HSE06 hybrid DFT run on Al4AgCo2Ir (space group C2/m), ordered R-3m structure finished: calculated band gap = 0.00 eV
GGA-PBEsol run on wolframite-type ferrous tungstate, biaxially strained by +2.25% in the (001) plane (remark: doubtful: two programs disagree under PBEsol) finished: 589 nm reflectivity = 26.48 %, extinction coefficient at 589 nm = 0.477, extinction coefficient at 193 nm = 1.370
r2SCAN meta-GGA run on In3Au4Sb3 (space group P3m1), biaxially strained by +1% in the (0001) plane finished: lattice parameter a = 4.631 Å, lattice parameter c = 13.15 Å, mass density = 10.18 g/cm^3, average nearest-neighbor distance ⟨dNN⟩ = 2.832 Å, min. Au–1NN distance = 2.780 Å, longest center-to-vertex distance in the Au coordination polyhedron = 3.184 Å
r2SCAN meta-GGA run on Ga2PdPtV2 (space group P-6m2) (remark: not the ground state; doubtful) finished: V/N = 14.3 Å³/atom